With r²SCAN, we obtain for F_i in N3Nb4 (I4/mmm, #139) (most stable site, F takes a site of N and pushes that atom out, F next to 6 Nb and 6 N, host N displaced off the lattice sites) a shortest fluorine-niobium distance of 2.35 Å, a shortest fluorine-nitrogen distance of 2.93 Å and a d(F–V_N) with the vacancy at the nearest ideal N site of 0.11 Å.